LiBa4Bi3O12 (Im-3m), +2% strain applied along the [111] axis
functional: HSE06
calculated smallest direct gap: 2.009 eV
energy relative to the unstrained cell: 2.610 meV/atom
uniaxial stress, positive in tension: 2.864 GPa

CaSnC2O6 (R-3)
functional: PBE0-1/3
calculated smallest direct gap: 6.282 eV
median energy of the optical transitions: 10.46 eV

SrPbSn2O6 (I-42m)
functional: LDA
calculated smallest direct gap: 1.735 eV

BaNiO3 (P63mc), ε_biax = +1.5% in the (0001) plane
functional: DSH
calculated smallest direct gap: 4.072 eV

Sn3As4 (P-43m)
functional: PBEsol
calculated smallest direct gap: 0.667 eV

C16H11BrO (P21/c), at a pressure of 1.5 GPa
functional: HISS
calculated smallest direct gap: 2.795 eV
hole mass (harmonic mean over directions): 2.895 m_e

ZnAlSbSe (R3m)
functional: r2SCAN+SOC
calculated smallest direct gap: 0.398 eV

C4H9NO4Se (Pc), at a pressure of 1 GPa
functional: HSE06+D3
calculated smallest direct gap: 5.291 eV

PdSiS2Te (C2/m), lattice fixed to that of PdGeS2Te
functional: r2SCAN
calculated smallest direct gap: 1.497 eV

Au2ZnSiSe4 (Pmn21), -3% strain applied along the [001] axis
functional: LDA
calculated smallest direct gap: 0.997 eV

Tl2ZnSnSe4 (I-42m)
functional: HSE12
calculated smallest direct gap: 1.329 eV
hole mass (harmonic mean over directions): 0.533 m_e

K2Se5 (C2/m), at a pressure of 1 GPa
functional: LDA
calculated smallest direct gap: 1.043 eV

ScTiNO2 (Imma)
functional: PBEsol0
calculated smallest direct gap: 1.532 eV
median energy of the optical transitions: 6.022 eV

ordered AlP0.4As0.6 (I-4m2), at a pressure of 2 GPa
functional: HSE06
calculated smallest direct gap: 2.234 eV
median energy of the optical transitions: 5.641 eV

Zr4Te3SeH4I4 (R3m)
functional: rVV10
calculated smallest direct gap: 1.677 eV

Ag3AsSe3 (R3c)
functional: LAK
calculated smallest direct gap: 1.653 eV

C6H14N4O4S2 (P-1)
functional: RS-DDH
calculated smallest direct gap: 5.375 eV

Mo3Se2S2Te2 (Cm), at a pressure of 1.5 GPa
functional: r2SCAN+rVV10
calculated smallest direct gap: 1.222 eV

HfZrO4 (Cmmm)
functional: DD-PBE0
calculated smallest direct gap: 5.630 eV

Rb2InBiBr6 (Fm-3m)
functional: M06-2X
calculated smallest direct gap: 3.159 eV
median energy of the optical transitions: 6.669 eV

ordered Sn0.25Ge0.75Te (Pmmm), at a pressure of 2 GPa
functional: B3LYP
calculated smallest direct gap: 0.552 eV

Mg2Al2Te5 (P-3m1)
functional: HSE06+D3(BJ)
calculated smallest direct gap: 1.573 eV

LiCd2InSe4 (I-42m), ε_biax = +3% in the (001) plane
functional: PBE0
calculated smallest direct gap: 2.572 eV

Ge2N2O (Cmc21), +1.5% strain applied along the [100] axis
functional: HSE06
calculated smallest direct gap: 4.467 eV
energy relative to the unstrained cell: 1.632 meV/atom
uniaxial stress, positive in tension: 2.686 GPa

ordered LaTa0.5Nb0.5O4 (C2), ε_biax = +0.8% in the (100) plane
functional: r2SCAN
calculated smallest direct gap: 4.519 eV

K2TiBr6 (I4/m)
functional: HSE06
calculated smallest direct gap: 2.833 eV
median energy of the optical transitions: 8.146 eV

C6Cl4S6Ru2 (C2/m), at a pressure of 2 GPa
functional: r2SCAN+rVV10
calculated smallest direct gap: 2.192 eV

C34H22S4 (C2/m)
functional: DD-PBE0
remark: doubtful: the k-mesh, or the interpolation on it, may be too coarse
calculated smallest direct gap: 1.659 eV

CdHfN2 (I41/amd)
functional: r2SCAN
calculated smallest direct gap: 2.096 eV

PbHg3STe3 (Pmm2)
functional: HSE12s
calculated smallest direct gap: 1.432 eV

K5PdAgO2 (P4/mmm), +2% strain applied along the [001] axis
functional: HSE06
calculated smallest direct gap: 1.025 eV
energy relative to the unstrained cell: 1.833 meV/atom
uniaxial stress, positive in tension: 1.014 GPa

scheelite HfGeO4
functional: PBEsol
calculated smallest direct gap: 4.155 eV